Computed values

PBEsol ΔSCF on r²SCAN+rVV10 geometries run on adsorbate-free Ru (0001) facet, surface Ru atom (bonded to H and 9 Ru, and to C of the adsorbate; level with the adsorbate-free surface's top heavy atom; one of 2 alike) beside the adsorbed product of the step Et* → CH2=CH2* + H* (earlier: Et is adsorbed alone), adsorption density 0.99 nm⁻² (remark: the product may have lower forms) finished: Ru 3d5/2 core-level binding energy relative to EF (calibrated against one experimental peak) = 279.80 eV, binding energy offset of the ruthenium 3d5/2 photoemission peak from the substrate's own peak = -0.20 eV
RPBE ΔSCF on r²SCAN+rVV10 geometries run on bare RuAl(110), surface Ru atom (bonded to 6 Al and 4 Ru, and to Si and Cl of the adsorbate; 0.2 Å above the adsorbate-free surface's top heavy atom; one of 2 alike) beside reacted SiMe2Cl2 (split into C2H6Si (on Ru) and 2 × Cl (on Al and Ru)), coverage 1.00 per nm² (remark: its lab check passed, but had no case like this; its calibration, in a metal, may not carry over; other products may be lower) finished: Ru 3d5/2 core-level binding energy relative to EF (calibrated against one experimental peak) = 278.98 eV